Fr2KGaCl6 (Fm-3m) / SCAN / computed bandgap: 3.97 eV
Ni2CuSe6 (C2/m) / DFT-PBEsol / min. optical phonon freq. at Γ (imag. as negative): 63.17 cm^-1
GdSiO (R-3m) / MACE-MPA-0 (machine-learned potential) / bulk modulus B0: 117 GPa
GaAlAs2 (P3m1), with the lattice vectors of GaAlP2 / r2SCAN+SOC / electron band mass: 0.28 m0
CrAs2 (Pnn2), at 7.5 GPa / DFT-r2SCAN / lattice parameter a: 5.334 Å / cell parameter along the b axis: 6.228 Å / c lattice constant: 2.993 Å / ρ: 6.742 g/cm³ / average distance from each atom to its closest neighbor: 2.422 Å / shortest center-to-vertex distance in the As coordination polyhedron: 2.413 Å
NaLiCuF6 (P-31m) / N12 / net magnetic moment μ: 0.20 Bohr magnetons per atom
AsAlNSb (P3m1) / DFT-r2SCAN / absorption edge at α = 10 μm⁻¹: 1.070 eV / reflectance R at λ = 589 nm: 47.81 % / extinction coefficient k at 589 nm: 2.556 / real refractive index (193 nm): 1.154 / extinction coefficient k at 193 nm: 2.279
tetragonal calcium titanate / AM05 (remark: doubtful) / harmonic average of the effective mass of holes over crystal directions: 1.865 m0
CeCoGeH (P4/nmm), -2.4% (110) biaxial strain, out-of-plane dimension fixed / r2SCAN-L / computed bandgap: 0.00 eV
LaNi2O4 (I41/a) / DFT-PBEsol / formation enthalpy: -1.85 eV atom⁻¹
Hg3CdS2Se2 (R-3m), on the lattice of Pb3CdS2Se2 / DFT-r2SCAN / average distance from each atom to its closest neighbor: 2.958 Å / average distance from the Hg site to its 6 nearest neighbors: 3.000 Å
ZrHg2Sb (I-4m2), biaxially strained by -2.4% in the (001) plane / DFT-PBEsol / atomic volume: 21.1 Å³ per atom